DFT results

| Crystal | Symmetry | Theory | R(450 nm) [%] | R(550 nm) [%] | R(633 nm) [%] | R(650 nm) [%] |
|---|---|---|---|---|---|---|
| Mg9InAl2 | P4/mmm | r2SCAN | 85 | 84 | 82 | 82 |